wurtzite GaN [P63mc], Cd on Ga's site next to a vacancy of N, charge +1, spin 1/2, about Cs symmetry, nucleus: Ga with 4 N at 1.93 to 1.99 Å, 5.16 Å from the atom with the most spin | PBEsol on HSE06 geometries (remark: this charge is never the stable one; rough, as it's sensitive to the k-mesh; the isotropic part lacks core polarization) | isotropic ⁶⁹Ga hyperfine coupling a 31.1 MHz | axial ⁶⁹Ga hyperfine coupling b (A∥ = a + 2b) 1.60 MHz